{"formula": "Ni5Li7O12", "sg": "C2", "xc": "r2SCAN+U shifted to the HSE06 gap", "long-wavelength refractive index": 2.57, "high-frequency dielectric constant": 6.63, "index of refraction n for 589 nm light": 2.77, "Δn (long-wavelength limit)": 0.318, "double refraction for 589 nm light": 0.335, "optical absorption edge at 1 μm⁻¹ (direct transitions only) [eV]": 1.97}